Calculations on a single W adatom on N-covered Ru(0001) (θ_N = 0.25 ML) with RPBE (remark: the same calculation in r2SCAN+rVV10 missed its lab check on metal adatoms; the added element's arrangement is assumed) yield an adsorption energy referenced to the isolated gas-phase atom (negative if bound) of -5.687 eV.
With DFT (PBEsol), we obtain for one adsorbed Bi atom on an Cu(110) substrate (remark: the same calculation in r2SCAN+rVV10 missed its lab check on metal adatoms) an adsorption energy referenced to the isolated gas-phase atom (negative if bound) of -4.073 eV.